Calculations on the band of the symmetric C-H stretch of CH3 bonded to Si (one mode per cell) at the reacting site after the step SiH3CH3(g) → SiH2CH3* + H* (at the two atoms of one dimer (bare Ge and bare Ge)) on otherwise H-terminated Si(001)-2×1 (lateral cell size 2.4 nm²) with rev-vdW-DF2 (remark: not checked against measurements; the product may have lower forms) yield an IIR per cell (E ⊥ surface) of 0.4 km/mol.
With rev-vdW-DF2, we obtain for the band of the antisymmetric Si-O stretch of O bonded to two Si (the higher in wavenumber of 2 such; one mode per cell) at the reacting site after the step O-H* + O-SiH3* → (O)2SiH2* + H2 (earlier: SiH3(NiPr2) binds at O-H and loses NiPr2 as HNiPr2) on a-SiO2 surface at a coverage of 4.1 OH/nm² (lateral cell size 1.5 nm²) (remark: not checked against measurements; one small patch, and a learned potential made the glass; the product may have lower forms) an IIR per cell (E ⊥ surface) of 160 km/mol.
Calculations on the band of the Si-N stretch of NH2 bonded to Si (mixed with the motion of the slab's own bonds; 2 modes per cell) at the reacting site after the step N-H* + MoCl5 → N-MoCl4* + HCl on β-Si3N4(0001) with 6.0 NH2/nm² and 6.0 NH/nm² (lateral cell size 1.5 nm²) with DFT (PBEsol) (remark: not checked against measurements; the product may have lower forms) yield an IIR per cell (E ⊥ surface) of 9.9 km/mol.
With rev-vdW-DF2, we obtain for the band of the rock of CH3 bonded to Si (mixed with the bend of OH bonded to two Al; the higher in wavenumber of 2 such; 4 modes per cell) at the reacting site after the step O-H* + SiMe2(NMe2)2 → O-SiMe2(NMe2)* + HNMe2 on hydroxylated alpha-Al2O3 (0001) carrying 15.3 × 10¹⁴ bridging OH/cm² (lateral cell size 1.4 nm²) (remark: not checked against measurements; the product may have lower forms) an IIR per cell (E ⊥ surface) of 12 km/mol.